| formula | symmetry | case | method | remark | result |
|---|---|---|---|---|---|
| wurtzite AlAs | - | (0001)-plane biaxial strain: +3%, cell clamped out of plane | PBE+D3(BJ) | - | energy relative to the unstrained structure 21.57 meV per atom; average in-plane stress (σxx + σyy)/2 (tensile > 0) 4.755 GPa |
| ordered PbZr0.5Ti0.5O3 | No. 107 | +1% axial strain in the [100] direction | DFT-PBE | - | energy relative to the unstrained structure 0.623 meV per atom; σ (uniaxial, tension positive) 1.401 GPa |
| Sr3LaTaAl3O12 | Amm2 | +0.8% uniaxial strain along [100] | MACE-MPA-0 (machine-learned potential) | - | energy relative to the unstrained structure 0.526 meV per atom; σ (uniaxial, tension positive) 1.757 GPa |
| W2Mo2S7Se | - | sheet, +0.5% biaxial strain in its plane | PET-OMat-S (machine-learned potential) | - | energy relative to the unstrained structure 0.694 meV per atom; average in-plane stress σ2D (+ tensile, − compressive) 0.748 N/m |
| In6AlAs7 | Cm | +1.6% uniaxial strain along [100] | DFT-PBEsol | - | energy relative to the unstrained structure 1.199 meV per atom; σ (uniaxial, tension positive) 0.888 GPa |
| ordered AlP0.6As0.4 | No. 160 | +2% uniaxial deformation along [0001], cell otherwise fixed | GFN1-xTB (tight binding) | - | energy relative to the unstrained structure 3.399 meV per atom; σ (uniaxial, tension positive) 2.482 GPa |
| B3N2P | No. 8 | -1.2% axial strain in the [010] direction | DFT-PBEsol | - | energy relative to the unstrained structure 2.031 meV per atom; σ (uniaxial, tension positive) -7.076 GPa |
| PdSbI | No. 29 | -4.5% (001) biaxial strain | PBE+D3(BJ) | doubtful | energy relative to the unstrained structure 27.10 meV per atom |
| ordered GaSe0.5S0.5 | No. 186 | +0.75% (0001) biaxial strain | MACE-MPA-0+D3(BJ) (machine-learned potential) | - | energy relative to the unstrained structure 1.046 meV per atom; average in-plane stress (σxx + σyy)/2 (tensile > 0) 0.927 GPa |
| 1T-HfS2 | - | +1.6% (0001) biaxial strain | PET-MAD-S 1.6+D3(BJ) (machine-learned potential) | - | energy relative to the unstrained structure 5.566 meV per atom; average in-plane stress (σxx + σyy)/2 (tensile > 0) 2.432 GPa |
| Mo6Cu7 | No. 166 | +3% (0001) biaxial strain | EAM (force field) | - | energy relative to the unstrained structure 25.99 meV per atom; average in-plane stress (σxx + σyy)/2 (tensile > 0) 9.709 GPa |
| rhombohedral double perovskite Ba2BiTaO6 | - | +1.6% (10-10) biaxial strain | PET-OMAD-S+D3(BJ) (machine-learned potential) | doubtful: the cells may differ in a second way, such as a distortion that only some of them made, so their differences needn't come from the stated change | energy relative to the unstrained structure 1.137 meV per atom; average in-plane stress (σxx + σyy)/2 (tensile > 0) 1.871 GPa |